BaMg4Ge2 (P42/mnm) by DFT-r2SCAN => incompressibility 46 GPa
KZnScTe3 (Cmcm) by r2SCAN+rVV10 => incompressibility 26 GPa
Ba3In2O5Te (P4/mmm) by DFT-r2SCAN => incompressibility 77 GPa
HfTi2AlN (Cmcm) by DFT-r2SCAN => incompressibility 155 GPa
RbCd(NO2)3 (R3) by r2SCAN+rVV10 => incompressibility 40 GPa
TlAg2GaSe4 (I-4) by DFT-r2SCAN => incompressibility 51 GPa
L12 YPd3 (Pm-3m) by DFT-r2SCAN => incompressibility 138 GPa
corundum-type Ti2O3 by DFT-r2SCAN => incompressibility 231 GPa; vs lab value: bulk modulus 207.6 GPa (adiabatic)
Mo3Al2Si4 (C2) by DFT-PBEsol => incompressibility 200 GPa
HfTe5 (Cmcm) by DFT-r2SCAN => incompressibility 18 GPa
ZnBeSi2N4 (I-4) by r2SCAN+rVV10 => incompressibility 227 GPa
Sr7Bi3O2 (I4/mmm) by r2SCAN+rVV10 => incompressibility 40 GPa
1:2 ordered perovskite Ba3CaNb2O9 by r2SCAN+rVV10 => incompressibility 136 GPa
LaAsO3 (P2_1/m) by r2SCAN+rVV10 => incompressibility 113 GPa
Sm11Mg9Ni4 (Cmmm) by DFT-r2SCAN => incompressibility 48 GPa
Sc7Ni2Te2 (Imm2) by DFT-r2SCAN => incompressibility 77 GPa